First-principles data

formula & symmetry & system & theory & remark & surface energy per unit area [J/m²] \\
\hline
SrMg2Ag4 & I4/mmm & (100) surface, 3.6 Å film & HSE & doubtful: it includes the strain energy of another functional's geometry & 0.87 \\
(110)-oriented VCrMnGe surface & F-43m, #216 & 6.1 Å thick & r²SCAN & doubtful & 1.71 \\
(100)-oriented NbMo surface & P4/nmm, #129 & 9.0 Å thick & r²SCAN & - & 2.66 \\
HfNiGe & F-43m & (110) surface, 12.3 Å film & r²SCAN & - & 2.39 \\
(10-10)-oriented Sc$_{2}$Fe$_{3}$Si surface & P6$_{3}$/mmc, #194 & 4.2 Å thick & GGA-PBEsol & - & 2.17 \\
(100)-oriented Pd$_{5}$Cu$_{2}$Sb surface & I4/mmm, #139 & 10.1 Å thick & optPBE-vdW & doubtful: it includes the strain energy of another functional's geometry & 1.40 \\
Cs2CuAuCl2Br4 & I4/mmm & (100) surface, 11.2 Å film & r²SCAN & - & 0.15 \\
(100)-oriented RbNa$_{2}$TaSe$_{4}$ surface & I-42m, #121 & 15.1 Å thick & GGA-PBEsol & - & 0.18 \\